Calculated properties

r2SCAN-D4//rev-vdW-DF2 predicts that the sublimation Al2(C5H9O2)2(C4H9)4(s) → Al2(C5H9O2)2(C4H9)4(g) (C5H9O2 has SMILES [O-]CC1CCCO1, C4H9 has SMILES [CH2-]C(C)C) (molecular crystal, space group P-1, 1 formula unit per primitive cell) (remark: the same calculation in rev-vdW-DF2 missed its lab check on differences between like compounds) has a static-lattice sublimation energy of 162.4 kJ/mol, an estimated sublimation enthalpy ΔH_sub at 298 K (static ΔE_sub − 2RT) of 157.4 kJ/mol and a static sublimation energy (D4 dispersion term only) of 104.0 kJ/mol.
PBE0-D4//rev-vdW-DF2 gives the sublimation 1/2 Al2(OSiMe3)2Cl4(s) → AlC3Cl2H9OSi(g) (molecular crystal, space group P21/c, 2 formula units per primitive cell) (remark: the same calculation in rev-vdW-DF2 missed its lab check on differences between like compounds) a static-lattice sublimation energy of 202.8 kJ/mol and an enthalpy of sublimation at 298 K of 196.6 kJ/mol.
r2SCAN+rVV10//rev-vdW-DF2 gives the sublimation 1/4 Zn4(OCH2tBu)4(Et)4(s) → ZnC7H16O(g) (molecular crystal, space group P42/n, 2 formula units per primitive cell) (remark: the same calculation in rev-vdW-DF2 missed its lab check on differences between like compounds) a static-lattice sublimation energy of 171.3 kJ/mol and an enthalpy of sublimation at 298 K of 166.7 kJ/mol.
r2SCAN+rVV10//rev-vdW-DF2 predicts that the sublimation Ga2(C7H10F6NO2)2(Me)4(s) → Ga2(C7H10F6NO2)2(Me)4(g) (C7H10F6NO2 has SMILES COCCNCC([O-])(C(F)(F)F)C(F)(F)F) (molecular crystal, space group P21/c, 2 formula units per primitive cell, hypothetical packing copied from the In analogue) (remark: the same calculation in rev-vdW-DF2 missed its lab check on differences between like compounds; the molecule's bonds changed as the crystal relaxed, so its structure may be wrong; the molecule's bonding changes as it leaves the crystal) has a static-lattice sublimation energy of 183.5 kJ/mol and an estimated sublimation enthalpy ΔH_sub at 298 K (static ΔE_sub − 2RT) of 178.6 kJ/mol.
rev-vdW-DF2 gives Al(NH3)Cl3 in the solid state (molecular crystal of Pbca symmetry, primitive cell containing 8 formula units) (remark: this method missed its lab check on differences between like compounds; this functional's sublimation energies depend on the pseudopotentials) a static-lattice sublimation energy of 111.6 kJ/mol, an enthalpy of sublimation at 298 K of 107.1 kJ/mol, an energy required to separate the crystal into isolated molecules frozen at their crystal geometry of 123.0 kJ/mol and a molecular relaxation energy (gas-phase minimum minus isolated molecule at its crystal geometry) of -11.4 kJ/mol.
PBE0-D4//rev-vdW-DF2 gives the sublimation Ga2(NMe2)4(Me)2(s) → Ga2(NMe2)4(Me)2(g) (ordered representation of a disordered molecular crystal, in space group P21/c, primitive cell containing 4 formula units) (remark: the same calculation in rev-vdW-DF2 missed its lab check on differences between like compounds) a static-lattice sublimation energy of 97.1 kJ/mol, an enthalpy of sublimation at 298 K of 93.6 kJ/mol and a static sublimation energy (D4 dispersion term only) of 109.2 kJ/mol.
r2SCAN-D4//rev-vdW-DF2 gives the sublimation 1/2 Al2(C6H12NO)2(Me)4(s) → AlC8H18NO(g) (C6H12NO has SMILES CC([O-])=NC(C)(C)C) (molecular crystal, space group C2) (remark: the same calculation in rev-vdW-DF2 missed its lab check on differences between like compounds) a static-lattice sublimation energy of 97.0 kJ/mol and an enthalpy of sublimation at 298 K of 92.0 kJ/mol.
r2SCAN-D4//rev-vdW-DF2 predicts that the sublimation 1/2 Ga2(tBu-dad)2H2(s) → GaC10H21N2(g) (molecular crystal, space group P21/c, 2 formula units per primitive cell, an ordered model of a disordered crystal) (remark: the same calculation in rev-vdW-DF2 missed its lab check on differences between like compounds) has a static-lattice sublimation energy of 123.7 kJ/mol and an estimated sublimation enthalpy ΔH_sub at 298 K (static ΔE_sub − 2RT) of 118.8 kJ/mol.
PBE0-D4//rev-vdW-DF2 gives solid Nb(C5H15N2Si)2(NHtBu)(NtBu) (C5H15N2Si has SMILES CN(C)[N-][Si](C)(C)C) (molecular crystal, space group P21/c, 4 formula units per primitive cell, an ordered model of a disordered crystal) (remark: the same calculation in rev-vdW-DF2 missed its lab check on differences between like compounds) a static-lattice sublimation energy of 107.8 kJ/mol, an estimated sublimation enthalpy ΔH_sub at 298 K (static ΔE_sub − 2RT) of 102.9 kJ/mol and a static sublimation energy (D4 dispersion term only) of 130.8 kJ/mol.
rev-vdW-DF2 predicts that solid Zr(C17H16)(Me)2 (C17H16 has SMILES CC(C)(c1ccc[cH-]1)c1cc[c-]2ccccc12) (crystalline molecular solid, P-1 symmetry, primitive-cell Z = 2) (remark: this method missed its lab check on differences between like compounds; this functional's sublimation energies depend on the pseudopotentials) has a static-lattice sublimation energy of 127.1 kJ/mol, an estimated sublimation enthalpy ΔH_sub at 298 K (static ΔE_sub − 2RT) of 122.2 kJ/mol, an energy required to separate the crystal into isolated molecules frozen at their crystal geometry of 129.0 kJ/mol and a molecular relaxation energy (gas-phase minimum minus isolated molecule at its crystal geometry) of -1.9 kJ/mol.
r2SCAN+rVV10//rev-vdW-DF2 predicts that solid C6H18SSi2 (SMILES C[Si](C)(C)S[Si](C)(C)C) (crystalline molecular solid, C2/c symmetry, primitive-cell Z = 2) (remark: the same calculation in rev-vdW-DF2 missed its lab check on differences between like compounds) has a static-lattice sublimation energy of 74.2 kJ/mol and an enthalpy of sublimation at 298 K of 69.7 kJ/mol.
PBE0-D4//rev-vdW-DF2 gives the sublimation 1/2 Ga2(C6H14NO)2(tBu)4(s) → GaC14H32NO(g) (C6H14NO has SMILES CC(C)(C)NCC[O-]) (crystalline molecular solid, P21/c symmetry, primitive-cell Z = 2) (remark: the same calculation in rev-vdW-DF2 missed its lab check on differences between like compounds) a static-lattice sublimation energy of 92.1 kJ/mol and an estimated sublimation enthalpy ΔH_sub at 298 K (static ΔE_sub − 2RT) of 87.1 kJ/mol.
rev-vdW-DF2 gives the reaction (1/2) Nb2Cl10(cr) → NbCl5(g) (crystalline molecular solid, C2/m symmetry, primitive-cell Z = 3) (remark: this method missed its lab check on differences between like compounds; this functional's sublimation energies depend on the pseudopotentials) a static-lattice sublimation energy of 86.3 kJ/mol and an enthalpy of sublimation at 298 K of 81.5 kJ/mol.
rev-vdW-DF2 gives solid Ga(iPr-amd)3 (molecular crystal, space group R3, 1 formula unit per primitive cell, hypothetical packing copied from the In analogue, an ordered model of a disordered crystal) (remark: this method missed its lab check on differences between like compounds; this functional's sublimation energies depend on the pseudopotentials) a static-lattice sublimation energy of 145.4 kJ/mol, an enthalpy of sublimation at 298 K of 142.0 kJ/mol, an energy required to separate the crystal into isolated molecules frozen at their crystal geometry of 151.0 kJ/mol and a molecular relaxation energy (gas-phase minimum minus isolated molecule at its crystal geometry) of -5.6 kJ/mol.
r2SCAN+rVV10//rev-vdW-DF2 predicts that solid indium 2,4-pentanedionate (In(C5H7O2)3) (molecular crystal, P21/c symmetry, primitive-cell Z = 4, hypothetical structure with the Cr analogue as template) (remark: the same calculation in rev-vdW-DF2 missed its lab check on differences between like compounds) has a static-lattice sublimation energy of 147.3 kJ/mol and an enthalpy of sublimation at 298 K of 143.1 kJ/mol.
rev-vdW-DF2 gives solid La(C8H17N2)3 (C8H17N2 has SMILES CC[N-]C(C)=NC(C)(C)C) (molecular crystal, P21/c symmetry, primitive-cell Z = 4, hypothetical structure with the Gd analogue as template) (remark: this method missed its lab check on differences between like compounds; this functional's sublimation energies depend on the pseudopotentials) a static-lattice sublimation energy of 157.1 kJ/mol, an estimated sublimation enthalpy ΔH_sub at 298 K (static ΔE_sub − 2RT) of 152.1 kJ/mol, an energy required to separate the crystal into isolated molecules frozen at their crystal geometry of 164.6 kJ/mol and a molecular relaxation energy (gas-phase minimum minus isolated molecule at its crystal geometry) of -7.5 kJ/mol.